Calculated properties

Au₂AgIn₂Sn (R3m), (0001) in-plane biaxial strain of -1.2%
functional: DFT (r2SCAN)
out-of-plane strain ε_⊥ for the (0001) orientation: 1.494 %

TiSnPtS₆ (P3m1), (0001) in-plane biaxial strain of +1.6%
functional: r2SCAN+rVV10
out-of-plane strain ε_⊥ for the (0001) orientation: -1.576 %

TiNbNi2Zn2 (P-3m1), -0.75% biaxial strain in the (0001) plane
functional: DFT (r2SCAN)
out-of-plane strain ε_⊥ for the (0001) orientation: 0.479 %

Zr₂InN (P6₃/mmc), (0001) in-plane biaxial strain of -0.8%
functional: DFT (r2SCAN)
out-of-plane strain ε_⊥ for the (0001) orientation: 0.669 %

MoSi4C5 (R3m), -0.5% biaxial strain in the (0001) plane
functional: DFT (r2SCAN)
out-of-plane strain ε_⊥ for the (0001) orientation: 0.155 %

TlCrF₆ (R3̄), (0001) in-plane biaxial strain of +0.75%
functional: DFT-PBEsol
out-of-plane strain ε_⊥ for the (0001) orientation: -0.605 %

Na₂BePbP₂ (P3m1), (0001) in-plane biaxial strain of -2%
functional: hybrid DFT (HSE06)
out-of-plane strain ε_⊥ for the (0001) orientation: 0.730 %

GeSbTe3 (R3m), +1.5% biaxial strain in the (0001) plane
functional: r2SCAN+rVV10
out-of-plane strain ε_⊥ for the (0001) orientation: -1.528 %

MgLa₂CrO₆ (R3̄), (0001) in-plane biaxial strain of -0.8%
functional: DFT (r2SCAN)
out-of-plane strain ε_⊥ for the (0001) orientation: 0.551 %

Pt₅S₃Se₆Te (P3m1), (0001) in-plane biaxial strain of +0.75%
functional: r2SCAN+D3(BJ)
out-of-plane strain ε_⊥ for the (0001) orientation: -1.583 %

4Hc-TaSe₂, (0001) in-plane biaxial strain of +1%
functional: r2SCAN+D3(BJ)
out-of-plane strain ε_⊥ for the (0001) orientation: -0.343 %

CoNiV2Sb4 (P-3m1), -1.5% biaxial strain in the (0001) plane
functional: DFT (r2SCAN)
out-of-plane strain ε_⊥ for the (0001) orientation: 1.599 %

La₄Ti₃O₁₂ (R3̄), (0001) in-plane biaxial strain of +0.8%
functional: DFT (r2SCAN)
out-of-plane strain ε_⊥ for the (0001) orientation: -0.617 %

Hf₄ZrS₉Te (P3m1), (0001) in-plane biaxial strain of -1%
functional: r2SCAN+D3(BJ)
out-of-plane strain ε_⊥ for the (0001) orientation: 0.481 %

In₃AlP₃As (P3m1), (0001) in-plane biaxial strain of -0.75%
functional: hybrid DFT (HSE06)
out-of-plane strain ε_⊥ for the (0001) orientation: 0.391 %

W₂Si (P3̄1m), (0001) in-plane biaxial strain of +1%
functional: DFT (r2SCAN)
out-of-plane strain ε_⊥ for the (0001) orientation: -1.215 %

Cd3Zn5S6Te2 (P3m1), +1.6% biaxial strain in the (0001) plane
functional: hybrid DFT (HSE06)
out-of-plane strain ε_⊥ for the (0001) orientation: -1.075 %

Fe₂Mn₃Pt (P3̄m1), (0001) in-plane biaxial strain of -2.4%
functional: DFT-PBEsol
out-of-plane strain ε_⊥ for the (0001) orientation: 1.684 %

2H-BaNiO₃ (P6₃/mmc), (0001) in-plane biaxial strain of -1%
functional: hybrid DFT (HSE06)
out-of-plane strain ε_⊥ for the (0001) orientation: 0.252 %

InGa₇Te₂Se₆ (P3m1), (0001) in-plane biaxial strain of +0.8%
functional: HSE06+D3
out-of-plane strain ε_⊥ for the (0001) orientation: -0.219 %

Mg₂CdZnO₄ (P3m1), (0001) in-plane biaxial strain of -1.2%
functional: DFT (r2SCAN)
out-of-plane strain ε_⊥ for the (0001) orientation: 1.197 %

Ti₃MoN₄ (R3̄m), (0001) in-plane biaxial strain of +1%
functional: DFT (r2SCAN)
out-of-plane strain ε_⊥ for the (0001) orientation: -0.907 %

Mn₅Si₃ (P6₃/mcm), (0001) in-plane biaxial strain of -0.5%
functional: DFT (r2SCAN)
out-of-plane strain ε_⊥ for the (0001) orientation: 0.307 %

Sn6Ge5Si (P3m1), -1.6% biaxial strain in the (0001) plane
functional: DFT (r2SCAN)
out-of-plane strain ε_⊥ for the (0001) orientation: 0.757 %